According to HSE, a neutral Al vacancy (V_Al) in monoclinic NiCu2Al (Cm) (supercell size: 36 atoms) has a DOS near EF (about ±0.4 eV) of 0.348 states/eV per atom.

According to DFT-LDA, a Br-for-Te substitution (Br_Te) in rock-salt NpTe (1 of 16 replaced) (remark: doubtful: it includes the strain energy of another functional's geometry) has a substitutional energy of -0.03 eV.

According to BEEF-vdW, the (101) facet of tetragonal Pt2Ni3Al5 (P4/mmm) (film 11.6 angstroms in thickness) has a vacuum work function of 4.53 eV.

At the SCAN+rVV10 level, the (110) facet of cubic ZnInSn (F-43m) (film 18.6 angstroms in thickness) shows a vacuum work function of 4.27 eV.

At the DFT-LDA level, the (10-10) facet of hexagonal Al2O3 (P63/mmc) (film 7.8 angstroms in thickness) shows an EA of 3.70 eV. Experiment gives Al2O3 (phase not stated) an electron affinity of 1.92 eV.

According to HSE, rhombohedral Cr2GaC (R3m) has a calculated energy band gap of 0.00 eV. When Cr2GaC (Cr2AlC type, P63/mmc) is measured, the band gap is 0 eV (a metal, no gap).

At the GGA-PBEsol level, the (100) facet of orthorhombic Ag2TeS (Cmc21) (film 6.7 angstroms in thickness) shows an EA of 4.24 eV.

At the HSE level, a neutral native In interstitial (In_i) in tetragonal RuIn2 (P4/mmm) (supercell size: 24 atoms) shows a DOS near EF (about ±0.4 eV) of 0.392 states/eV per atom.

At the HSE level, a neutral Mo interstitial in Sr4MoAlO8 (Cmmm) (28-atom cell) shows a DOS near EF (about ±0.4 eV) of 0.003 states/eV per atom and a net μ_spin per cell of 8 Bohr magnetons.

At the AM05 level, a Zn-for-Ta substitution (Zn_Ta) in D022 TaAl3 (1 of 9 replaced) (remark: doubtful: it includes the strain energy of another functional's geometry) shows a substitutional energy of 2.13 eV.

At the r²SCAN level, a neutral H interstitial defect (H_i) in cubic LaCu5 (F-43m) (supercell size: 24 atoms) shows a largest displacement of a host atom of 0.193 Å.

At the HSE level, the (11-20) surface of HfTa2NbC4 (R3m) (6.3 Å film) shows a DOS near EF (about ±0.2 eV) of 0.298 states/eV per atom.

According to HSE, neutral antisite Al on the Ge sublattice (Al_Ge) in tetragonal Sr2Au4Al3Ge (P-4m2) (pure-element reservoirs, 40-atom supercell) (remark: doubtful: it includes the strain energy of another functional's geometry) has an E_form of -0.62 eV.

At the GGA-PBEsol level, a Ru-for-Fe substitution (Ru_Fe) (site 1 of 2) in hexagonal Fe2Co3 (P-6m2) (with 25% ruthenium) (remark: doubtful) shows a DOS near EF (about ±0.4 eV) of 1.198 states/eV per atom, a spin polarization P close to the Fermi level of -18.55 %, a net μ_spin per cell of 5.376 Bohr magnetons and a largest local spin magnetic moment μ_spin of 1.638 Bohr magnetons.

At the PET-MAD-S 1.6 (machine-learned potential) level, a neutral Mg-on-Ca antisite (4-fold site) in Ca4MgAg (P4/mmm) (24-atom cell, from the pure elements) shows an E_form of 0.11 eV.

At the GGA-PBEsol level, Cl substituting for O (4-fold site) in La4Zr3O12 (R-3) (1 in 24) shows a substitutional energy of 3.62 eV.

According to HSE, a neutral Sb vacancy (site 1 of 2) in Y4Sb3S (Cmmm) (32-atom cell, from the pure elements) (remark: doubtful: it includes the strain energy of another functional's geometry) has an E_form of 3.64 eV.

According to BEEF-vdW, a Se-for-Br substitution (Se_Br) (site 2 of 3) in triclinic CuFeBr3I (P1) (1 of 12 replaced) has a largest local spin magnetic moment μ_spin of 3.547 Bohr magnetons.

At the rMS-RPBEl level, the (110) surface of YZr2Ga (Cmcm) (8.3 Å film) shows a DOS near EF (about ±0.2 eV) of 1.094 states/eV per atom.

At the HSE level, a (110) surface slab of NbRhAl2 (slab thickness of about 8 Å, indexed in the ordered cell, Al atoms nearest the surface replaced with Ru) shows a calculated energy band gap of 0.00 eV.

At the rMS-RPBEl level, a vanadium-for-Mo substitution in rhombohedral TiMoC2 (R-3m) (1 of 7 replaced) (remark: doubtful: it includes the strain energy of another functional's geometry) shows a substitutional energy of -1.00 eV.

According to optB88-vdW, a neutral W vacancy (V_W) in hexagonal TiW2NbSe8 (P-6m2) (pure-element reservoirs, 36-atom supercell) (remark: doubtful: it includes the strain energy of another functional's geometry) has an E_form of 4.50 eV.

According to HSE, the (100) surface of RuIrCu (P4/nmm) (10.7 Å film) (remark: doubtful: it includes the strain energy of another functional's geometry) has a surface energy of 2.73 J/m².

At the r2SCAN+D3(BJ)-ATM level, the (101) surface of Y3AgZn2 (P4/mmm) (10.1 Å film) shows a DOS near EF (about ±0.2 eV) of 0.905 states/eV per atom.